DFT results

Formula  System  Method  Remark  Reaction free energy with each gas at 1 bar (200 °C) [eV]
reaction Ru(Me-amd)2(CO)2(g) + 1/2 SiH(CH3)3(g) → Ru(s) + 1/2 Si(CH3)3(N(C(CH3)(NCH3))(CH3))(g) + 2 CH3NHCHCH2(g) + 2 CO(g) + 1/2 N2(g)  Me-amd: N,N'-dimethylacetamidinate  r2SCAN+rVV10//rev-vdW-DF2  this method missed its lab check, putting depositions too far uphill  0.10